First-principles data

At the HISS level, threefold-coordinated Si atom bonded to two Si and one O, close to the HfO<sub>2</sub>/Si(001) interface (0.6 Å into the Si from interface 2, the lower (001) face of Si against HfO2, total charge 0, reaction: among the atoms of Si• + HF, a step that breaks Hf-F and O-Hf and forms Si-F) (remark: one path at one site in one model; a more direct path may be much lower; not checked against measurements) shows an energy of the transition state relative to the neutral dangling bond alone and HF in the gas of 0.04 eV. At the detailed balance with unit sticking on rev-vdW-DF2 level, cyclo[C(CH2CH3)(SiI3)CHCHCHCH] adsorbed on Co/Si-terminated CoSi2(110) (remark: this method missed its lab check on binding energies) shows a log10 of the desorption rate constant in s⁻¹ (200 °C) of 6.2, a log10 of the desorption rate constant in s⁻¹ (300 °C) of 8.3 and a log10 of the desorption rate constant in s⁻¹ (400 °C) of 9.7. According to r2SCAN+rVV10, a C atom (in a molecule with no bond to the surface; bonded to 2 H and 2 C; one of 2 alike) of intact adsorbed Ru(EtCp)2 on hydroxylated monoclinic HfO2(-111), with 2.3 terminal OH and 2.3 bridging OH per nm² (coverage 0.76 per nm²) has a shortest bond length C-H of 1.09 Å, a longest bond length C-H of 1.10 Å, a shortest bond length C-C of 1.50 Å, a longest bond length C-C of 1.53 Å and a height above the adsorbate-free surface's top heavy atom of 3.4 Å. According to hybrid DFT (HSE06), wurtzite Al0.67Sc0.33N with Ca on 8.33% of the cation sites and Ti on 8.33% of the cation sites (stress-free, one quasi-random Al24Sc16Ti4Ca4N48 cell) (remark: not checked against measurements) has a lattice constant a of 3.354 Å and a lattice constant c of 4.984 Å. According to DFT (r2SCAN), a Ga atom (neighbours O at 1.81, 1.85, 1.90 and 2.02 Å; nearest metal Ga at 3.15 Å; 1.64 Å from the defect) at an O vacancy (charge +2; the missing O was bonded to 3 Ga; nearest metals Ga at 1.6 Å, Ga at 2.3 Å, Ga at 3.0 Å, Ga at 3.2 Å and Ga at 3.3 Å) in non-crystalline In–Ga–Zn oxide with [In]:[Ga]:[Zn] = 1:4:1 (remark: such values missed their lab check; a learned potential made the glass; includes a lasting rearrangement of the glass) has a quadrupole coupling C_Q of ⁷¹Ga of 25.3 MHz and a field-gradient asymmetry η of 0.19. According to r2SCAN+rVV10, a near-interface As dangling-bond trap with Al, Ga and In back bonds (one of each) for Al<sub>2</sub>O<sub>3</sub> on As-terminated In<sub>0.5</sub>Ga<sub>0.5</sub>As(001) (1.1 Å into the In0.5Ga0.5As from interface 1, the upper As-terminated (001) face of In0.5Ga0.5As against Al2O3, total charge 0, reaction: among the atoms of As• + NH3, a step that breaks As-As and N-H and forms As-H and As-N) (remark: one path at one site in one model; not checked against measurements) has a reaction energy (final less initial state) of 0.71 eV. According to r2SCAN molecular dynamics, the recoil ejection of GeCl from the surface of Cl-Ge(100)(2×1) with one Ge-Cl bond on each dimer atom (kick 50° from the outward normal at a random open azimuth to GeCl as a whole, 3 Ge-Ge bonds to the surface, Ge 2.03 Å below the highest atom, 1.28 nm² cell at 0 K, one trajectory at 10.4 eV recoil) has a rise of the GeCl (at 19.91 fs) of 0.54 Å, a rise of the GeCl (at 40.08 fs) of 1.03 Å, a rise of the GeCl (at 61.48 fs) of 1.52 Å, a rise of the GeCl (at 84.84 fs) of 2.05 Å, a rise of the GeCl (at 106.15 fs) of 2.55 Å and a rise of the GeCl (at 126.77 fs) of 3.02 Å. According to HSE06 ΔSCF on r2SCAN geometries, a Ga atom (neighbours O at 1.83, 1.84, 1.84 and 1.87 Å; nearest metal Ga at 2.86 Å; 2.46 Å from the defect) at an O vacancy (charge +2; the missing O was bonded to 3 Ga; nearest metals Ga at 2.2 Å, Ga at 2.4 Å, Ga at 2.5 Å, Ga at 2.5 Å and Ga at 2.8 Å) in amorphous Ga-Zn-O with Ga:Zn = 5:1 (remark: not checked against measurements; a learned potential made the glass; includes a lasting rearrangement of the glass; without the cell's charged background, about 0.2 eV higher per unit of positive charge) has a core-level Ga 2p binding-energy shift (relative to its element's mean in the defect-free film) of 0.65 eV. At the HSE06 on r2SCAN geometries level, an O atom (neighbours Zn at 1.99 Å (which has 3 O), In at 2.13 Å (5 O), In at 2.25 Å (6 O), In at 2.41 Å (5 O); 2.51 Å from the defect) at an O vacancy (charge 0; the missing O was bonded to 2 In and 2 Zn; nearest metals Zn at 1.6 Å, Zn at 1.7 Å, In at 2.0 Å, In at 2.3 Å and Ga at 3.3 Å) in non-crystalline In–Ga–Zn oxide with [In]:[Ga]:[Zn] = 5:1:3 (remark: such values missed their lab check; a learned potential made the glass; the structure isn't a minimum in HSE06) shows a quadrupole coupling C_Q of ¹⁷O of 5.72 MHz and a field-gradient asymmetry η of 0.33. According to HSE06 on r2SCAN geometries, an O atom (bonded to 2 In, 1 Ga and 1 Zn; 3.97 Å from the defect) at interstitial H (charge -1; as a hydroxyl; nearest metals Ga at 2.5 Å, Ga at 2.6 Å, Ga at 2.6 Å, In at 2.8 Å and In at 2.8 Å) in amorphous In-Ga-Zn oxide (In:Ga:Zn = 3:2:1) (remark: such values missed their lab check; a learned potential made the glass; it may ionize in a larger cell; metals trap two of the electrons, and in HSE06 such forms are almost never as stable as charge +1; includes a lasting rearrangement of the glass; the sign means little, as η is near 1) has a quadrupole coupling C_Q of ¹⁷O of 2.76 MHz. According to HISS, a Se substitutional on O in beta-Ga<sub>2</sub>O<sub>3</sub> (C2/m, no. 12) (4-fold Ga-coordinated O site, mean distance 2.01 Å, total magnetic moment 0 μB for q = +4 and 1 μB for q = +3, metastable configuration for q = +3) (remark: it has rearranged away from the named sites; one charge is never the lowest (negative U); an unsure charge correction; from an extrapolated curve; such barriers missed their lab check, and real ones can be far lower) has a classical capture barrier from the configuration-coordinate curves (electron capture at charge +4) of 0.00 eV and a Marcus capture barrier (electron capture at charge +4) of 0.00 eV. At the r2SCAN-D4/SMD//B3LYP-D4 level, HF attack on a Si(GeH<sub>3</sub>)<sub>3</sub>-OH cluster representing SiGe with Si–O bond rupture in aqueous medium (explicit solvation by 3 further H2O, 1 mol dm⁻³ etchant, by an associative mechanism) (remark: this method missed its lab check; in ωB97M-V/SMD it lies below a neighboring minimum, so is no barrier from that side) shows a Gibbs energy of the first transition state relative to the separated reactants (Si-F forms and 2 H transfers, 25 °C) of 48.7 kJ/mol. According to RPBE, cubic GaN (F-43m, no. 216) ([111] tensile deformation with full transverse and shear relaxation) has a true tensile stress (at 13.8% tensile strain) of 25.8 GPa and a true tensile stress (at 15% tensile strain) of 24.0 GPa. At the DFT-PBEsol level, an In substitutional on C in 3C-SiC (q = +1, 2 unpaired spins) (remark: rough, as its electronic state depends on the k-points) shows an on-site force constant of In (softest direction) of 14.2 eV/Å², an on-site force constant of In (intermediate direction) of 14.2 eV/Å² and an on-site force constant of In (stiffest direction) of 21.0 eV/Å². At the G0W0@ωB97X-D3(BJ)//ωB97X-D3(BJ) level, gaseous ZnEt(NHMe) (name: ethyl(methylamido)zinc) (remark: not checked against measurements) shows a binding energy of occupied level 2 (counted from the highest, with levels of like energy grouped) of 9.8 eV, a binding energy of occupied level 3 (counted from the highest, with levels of like energy grouped) of 11.7 eV, a binding energy of occupied level 4 (counted from the highest, with levels of like energy grouped) of 12.3 eV, a binding energy of occupied level 5 (counted from the highest, with levels of like energy grouped) of 12.7 eV, a binding energy of occupied level 6 (counted from the highest, with levels of like energy grouped) of 13.8 eV and a binding energy of occupied level 7 (counted from the highest, with levels of like energy grouped) of 14.3 eV. According to PBEsol ΔSCF on r2SCAN geometries, Ta on Mo's site next to interstitial H in 2H-MoS2 (P63/mmc) (2H polytype, at the measured lattice, charge 0, atom: S with 2 Mo at 2.42 Å and 1 Ta at 2.43 Å, 2.4 Å from the defect) (remark: such values missed their lab check, which had only other elements) has a core-level S 2p binding-energy shift (relative to the perfect crystal) of -0.20 eV. At the r2SCAN-D4/SMD//B3LYP-D4 level, aqueous Si-Si bond cleavage of SiH(OH)-Si by F⁻ plus NH<sub>4</sub>⁺, ten-atom silicon cage capped with H, edge site, as on the (100) face (cluster model) (microsolvated by 3 additional H2O, c(preassociated etchant) = 1 mol/L, associative path) (remark: this method missed its lab check) shows a Gibbs energy of the reactant complex relative to the separated reactants (25 °C) of 10.5 kJ/mol, a Gibbs energy of the first transition state relative to the separated reactants (Si-F forms, 25 °C) of 43.4 kJ/mol, a Gibbs energy of the first intermediate relative to the separated reactants (adduct, 25 °C) of 29.2 kJ/mol, a Gibbs energy of the second transition state relative to the separated reactants (Si-Si breaks, 25 °C) of 49.0 kJ/mol, a Gibbs energy of the second intermediate relative to the separated reactants (with the bond broken and a new group on the center, 25 °C) of 33.2 kJ/mol and a Gibbs energy of the third transition state relative to the separated reactants (H transfer, 25 °C) of 29.1 kJ/mol. At the ωB97M-V/SMD//B3LYP-D4 level, aqueous-phase scission of the silicon–germanium bond in Si(GeH<sub>3</sub>)(OH)<sub>2</sub>-GeH<sub>3</sub> (a molecular model for SiGe) by the HF<sub>2</sub>⁻ ion (explicit solvation by 4 further H2O, 1 mol dm⁻³ etchant, by an associative mechanism) (remark: this method missed its lab check) shows a Gibbs energy of the product complex relative to the separated reactants (25 °C) of -85.3 kJ/mol. At the PBEsol on r2SCAN geometries level, vacancy-mediated Ta diffusion in tetragonal NbAl<sub>3</sub> (I4/mmm, no. 139) (replacing aluminum, with an aluminum-site vacancy as its partner) (remark: not checked against measurements; an upper bound; activation energies built on it missed their lab check) shows a migration barrier (within the (001) plane) of 1.24 eV, a upper bound on the migration barrier (in all three dimensions) of 1.74 eV and a top of the highest hop in which the guest moves (above the lowest guest-vacancy pair) of 1.04 eV. According to ωB97M-V//ωB97X-D3(BJ), the gas-phase formation of WH<sub>2</sub>(CH<sub>3</sub>)<sub>4</sub> and AlH<sub>2</sub>(CH<sub>3</sub>) from WH(CH<sub>3</sub>)<sub>5</sub> and AlH<sub>3</sub> via ligand exchange has a Eckart tunneling factor at the highest transition state (100 °C) of 1, a Eckart tunneling factor at the highest transition state (200 °C) of 1, a Eckart tunneling factor at the highest transition state (300 °C) of 1 and a Eckart tunneling factor at the highest transition state (400 °C) of 1. At the r2SCAN with a full core hole level, a hydroxyl's O at interstitial H (charge +1) in amorphous Ga-Zn-O with Ga:Zn = 1:5 (remark: such values missed their lab check; a learned potential made the glass; some sites include a lasting rearrangement of the glass) shows an onset of the O K-edge absorption (where the cross-section reaches 0.25 Mb, with 1 eV broadening, calibrated to ZnO's measured peak, mean over 28 sites) of 533.64 eV, an onset of the O K-edge absorption (where the cross-section reaches 0.25 Mb, with 1 eV broadening, calibrated to ZnO's measured peak, lowest of 28 sites) of 533.11 eV, an onset of the O K-edge absorption (where the cross-section reaches 0.25 Mb, with 1 eV broadening, calibrated to ZnO's measured peak, highest of 28 sites) of 534.23 eV, a scatter (1σ) of the onset of the O K-edge absorption (over 28 sites) of 0.26 eV, an onset of the O K-edge absorption (where the cross-section reaches 0.25 Mb, with 1 eV broadening, calibrated to ZnO's measured peak, mean over the 5 sites where it's bonded to 1 Ga and 2 Zn) of 533.73 eV and an onset of the O K-edge absorption (where the cross-section reaches 0.25 Mb, with 1 eV broadening, calibrated to ZnO's measured peak, mean over the 19 sites where it's bonded to 3 Zn) of 533.63 eV. At the r2SCAN with HSE06 band edges level, Bi on Zn's site in MgZn7Se8 (F-43m) (an ordered alloy, on the 4b site with 4 Se neighbours at a mean 2.47 Å, in the growth that favours it most, with chemical potentials relative to the elements of 0 eV for Bi and -0.99 eV for Zn) (remark: not checked against measurements) shows a formation energy with Fermi level at valence band top (charge +2) of -0.10 eV, a formation energy with Fermi level at valence band top (charge +1) of -0.13 eV, a formation energy with Fermi level at valence band top (charge -1) of 4.61 eV and a formation energy with Fermi level in mid gap of 1.12 eV. According to DFT (r2SCAN), an Ge atom inserted into amorphous Zr<sub>2</sub>Al<sub>2</sub>O<sub>7</sub> (charge state q = +1, lowest-energy site per supercell, averaged over supercells) (remark: this method missed its lab check; a learned potential made the glass; charge or spin leaves the guest in some cells) has a distance from Ge to its nearest atom of 1.90 Å. At the r2SCAN+rVV10//rev-vdW-DF2 level, AlH(CH<sub>3</sub>)<sub>2</sub> on Al<sub>3</sub>Sc(111) with mixed Al/Sc termination and a Me-amd precoverage of 2.5 per nm² (2.03 nm² cell, Me-amd: N,N'-dimethylacetamidinate) (remark: the same calculation in rev-vdW-DF2 missed its lab check on clean surfaces; an adsorbed state may be short-lived; the clean surface's cell may differ in width) shows a change in adsorption energy from the clean surface (positive if weaker) of -0.09 eV.